crystal; system; method; remark; distance from the film's outermost cations to the electrode's first plane [Å]; buckling of the electrode's first plane [Å]; Bader charge of the nearer half of the electrode [e/nm²]; mean Bader charge of the film's outermost O [e]; greatest height of the film's O beyond its outermost cations [Å]
MFM capacitor at V = 0 (film: Pca21 Hf0.5Zr0.5O2 (001), both electrodes: IrO2 (100) with O termination); 4 cation planes thick, ordered alloy, rutile IrO2 strained to fit the film, abrupt single-domain model, polarization counted from cubic fluorite, polarity named as it started, at the interface that the polarization points away from; r2SCAN+rVV10; "not checked against measurements; the film distorted out of its phase; the film reconstructed here"; 1.63; 0.36; -1.31; -1.11; 1.42